DFT results

| crystal | symmetry | functional | result |
|---|---|---|---|
| CuBr2 (cupric bromide) | P-3m1 | rev-vdW-DF2 | net magnetic moment 0.3 μB per atom |
| TaWMo2P4 | Pmm2 | WC | density of states within about 0.2 eV of the Fermi level 0.379 states/eV per atom |